Simulation summary

ωB97M-V//r2SCAN+rVV10 gives SiMe3Cl adsorbed on fluorinated bixbyite In2O3(111), with 3.4 bridging F per nm² (coverage 0.56 per nm², reacted: split into SiC3H9F (with F from the surface, unbound) and Cl (on In), 1 Si-Cl bond opened) (remark: not checked against measurements; other products may be lower) a reactive adsorption energy from the gas (negative if exothermic) of -2.03 eV.
ωB97M-V//r2SCAN+rVV10 predicts that hexafluoroacetylacetone (enol) adsorbed on Si0.5Ge0.5(100), with OH on each dimer's Si and H on its Ge, on alternate sides of the row (coverage 0.82 per nm², reacted: 1 of its O on 1 Si, 1 of its C on 1 Ge, inserted into a surface bond, and in the surface 1 Ge-Si bond opened) (remark: not checked against measurements; one random arrangement of the alloy; other products may be lower) has a reactive adsorption energy from the gas (negative if exothermic) of -1.70 eV.
rev-vdW-DF2 predicts that Si2Cl6 adsorbed on the clean Ru(0001) surface (coverage 0.99 per nm², reacted: split into SiCl (on Ru), 3 × Cl (on Ru) and SiCl2 (on Ru), 1 Si-Si and 3 Si-Cl bonds opened) (remark: the same calculation in r2SCAN+rVV10 missed its lab check; other products may be lower) has a reactive adsorption energy from the gas (negative if exothermic) of -6.07 eV.
r2SCAN+rVV10 predicts that SiCl2 adsorbed on β-Si3N4(0001) with 6.0 NH2 and 6.0 NH per nm² (coverage 0.67 per nm², reacted: SiNH2Cl2 (with NH2 from the surface, on Si)) (remark: not checked against measurements; other products may be lower) has a reactive adsorption energy from the gas (negative if exothermic) of -1.96 eV.
RPBE-D3//r2SCAN+rVV10 predicts that NF3 adsorbed on the hydroxylated bixbyite Y2O3 (111) surface (3.1 bridging OH nm⁻²) (coverage 0.52 per nm², reacted: split into NO (with O from the surface, on O and Y) and 3 × F (on Y), 3 F-N bonds opened) (remark: not checked against measurements; other products may be lower) has a reactive adsorption energy from the gas (negative if exothermic) of -5.85 eV.
vdW-DF2 predicts that AlHMe2 adsorbed on bare RuAl(110) (coverage 1.00 per nm², reacted: split into AlC2H6 (on Ru) and H (on Ru), 1 Al-H bond opened) (remark: the same calculation in r2SCAN+rVV10 missed its lab check; counts from the monomer, though the vapour can be largely dimers; other products may be lower) has a reactive adsorption energy from the gas (negative if exothermic) of -1.71 eV.
ωB97M-V//r2SCAN+rVV10 gives CO2 adsorbed on amorphous Al2O3 with 7.2 OH per nm² (coverage 0.90 per nm², reacted: CHO3 (with OH from the surface, on Al)) (remark: not checked against measurements; one small patch, and a learned potential made the glass; the surface is metastable, as it has a lower form; other products may be lower) a reactive adsorption energy from the gas (negative if exothermic) of -0.67 eV.
HSE06-D3//r2SCAN+rVV10 predicts that AlMe2(OiPr) adsorbed on fluorinated β-Ga2O3(010), with 2.9 terminal F and 8.7 bridging F per nm² (coverage 0.73 per nm², reacted: split into AlC4H10O (on F and Ga) and CH3 (on Ga), 1 Al-C bond opened) (remark: not checked against measurements; counts from the monomer, though the vapour can be largely dimers; the surface is metastable, as it has a lower form; other products may be lower) has a reactive adsorption energy from the gas (negative if exothermic) of -4.10 eV.
ωB97M-V//r2SCAN+rVV10 predicts that HfCp(NMe2)3 adsorbed on amorphous HfO2 with 6.7 OH per nm² (coverage 0.84 per nm², reacted: split into HfC9H17N2 (on O) and C2H7N (with H from the surface, unbound), 1 Hf-N bond opened) (remark: not checked against measurements; one small patch, and a learned potential made the glass; other products may be lower) has a reactive adsorption energy from the gas (negative if exothermic) of -2.42 eV.
r2SCAN+rVV10 predicts that trimethyl(pyrrolidino)silane adsorbed on TiN(111), with a full layer of O in the places of the next N, and H on one O in three (coverage 1.08 per nm², reacted: SiC7H18N (with H from the surface, unbound)) (remark: not checked against measurements; an idealized termination; other products may be lower) has a reactive adsorption energy from the gas (negative if exothermic) of -1.43 eV.
r2SCAN+rVV10 gives HBr on hydroxylated wz-ZnO(0001) with 5.6 nm⁻² bridging OH (coverage 0.92 per nm², reacted: split into Br (on Zn) and H (on O), 1 Br-H bond opened) (remark: not checked against measurements; the slab has an unscreened polarization field; other products may be lower) a reactive adsorption energy from the gas (negative if exothermic) of -2.63 eV.
RPBE-D3//r2SCAN+rVV10 predicts that HBr adsorbate on a clean amorphous InGaZnO4 substrate (coverage 0.86 per nm², reacted: split into Br (on Zn) and H (on O), 1 Br-H bond opened) (remark: not checked against measurements; one small patch, and a learned potential made the glass) has a reactive adsorption energy from the gas (negative if exothermic) of -2.40 eV.
r2SCAN+rVV10 gives SiMeCl3 adsorbed on bare cubic TaN(100), distorted (coverage 0.65 per nm², reacted: split into SiCH3Cl2 (on Ta) and Cl (on Ta), 1 Si-Cl bond opened) (remark: this method missed its lab check; the thin slab distorts; the surface is metastable, as it has a lower form; other products may be lower) a reactive adsorption energy from the gas (negative if exothermic) of -3.62 eV.
HSE06-D3//r2SCAN+rVV10 gives ClF3 on a chlorinated rutile TiO2(110) slab with 2.6 terminal and 2.6 bridging Cl per square nanometre (coverage 0.87 per nm², reacted: split into F2Cl (on Cl) and F (on Ti), 1 Cl-F bond opened) (remark: not checked against measurements; depends on the slab's thickness; other products may be lower) a reactive adsorption energy from the gas (negative if exothermic) of -1.46 eV.
RPBE-D3//r2SCAN+rVV10 predicts that acetic acid adsorbed on Si(100)-(2×1), with one NH2 and one H on each dimer, and every NH2 on the same side of the row (coverage 0.85 per nm², reacted: 1 of its O on 1 Si, 1 of its C on 1 Si, inserted into a surface bond, and in the surface 1 Si-Si bond opened) (remark: not checked against measurements; other products may be lower) has a reactive adsorption energy from the gas (negative if exothermic) of -0.49 eV.
HSE06-D3//r2SCAN+rVV10 gives SOCl2 adsorbed on α-cristobalite SiO2(101) with 2.4 OSiMe3 and 2.4 OH per nm² (coverage 0.61 per nm², reacted: CH3SOCl2 (with CH3 from the surface, on Si)) (remark: not checked against measurements; one of several forms of this termination; other products may be lower) a reactive adsorption energy from the gas (negative if exothermic) of -0.85 eV.
r2SCAN+rVV10 gives the clean Mo(110) surface with adsorbed methanol (coverage 0.89 per nm², reacted: split into CH3O (on Mo) and H (on Mo), 1 O-H bond opened) (remark: this method missed its lab check; other products may be lower) a reactive adsorption energy from the gas (negative if exothermic) of -2.66 eV.
RPBE predicts that PH3 adsorbed on the clean Ti(0001) surface (coverage 0.84 per nm², reacted: split into P (on Ti) and 3 × H (on Ti), 3 P-H bonds opened) (remark: the same calculation in r2SCAN+rVV10 missed its lab check; the slab's magnetism is unchecked) has a reactive adsorption energy from the gas (negative if exothermic) of -4.83 eV.
r2SCAN+rVV10 predicts that GaEt3 adsorbed on bare C54-TiSi2(001) (coverage 0.64 per nm², reacted: split into GaC4H10 (on Si and Ti) and C2H5 (on Si and Ti), 1 Ga-C bond opened) (remark: not checked against measurements; the thin slab distorts; the surface is metastable, as it has a lower form; other products may be lower) has a reactive adsorption energy from the gas (negative if exothermic) of -2.68 eV.
RPBE-D3//r2SCAN+rVV10 gives HF adsorbed on hydroxylated m-ZrO2(001), 7.5 bridging OH nm⁻² (coverage 0.93 per nm², reacted: split into F (on Zr) and H (on O), 1 F-H bond opened) (remark: not checked against measurements; other products may be lower) a reactive adsorption energy from the gas (negative if exothermic) of -1.17 eV.
rev-vdW-DF2 predicts that Si(nPr)(OMe)3 adsorbed on bare W(110) (coverage 0.67 per nm², reacted: split into SiC5H13O2 (on W) and CH3O (on W), 1 Si-O bond opened) (remark: the same calculation in r2SCAN+rVV10 missed its lab check; other products may be lower) has a reactive adsorption energy from the gas (negative if exothermic) of -2.48 eV.
vdW-DF2 predicts that HBr adsorbed on the clean Pt(111) surface (coverage 0.94 per nm², reacted: split into Br (on Pt) and H (on Pt), 1 Br-H bond opened) (remark: the same calculation in r2SCAN+rVV10 missed its lab check) has a reactive adsorption energy from the gas (negative if exothermic) of -1.18 eV.